First-principles data

At the HSE06 on r²SCAN geometries level, an O atom (bonded to 1 In, 1 Ga and 2 Zn; 3.16 Å from the defect) at interstitial H (charge +1; as a hydroxyl; nearest metals Ga at 2.4 Å, Ga at 2.5 Å, Zn at 2.7 Å, Ga at 3.0 Å and Ga at 3.1 Å) in am-InGaZnO4 (remark: such values missed their lab check; a learned potential made the glass) shows a C_Q (e²qQ/h) of ¹⁷O of 2.73 MHz.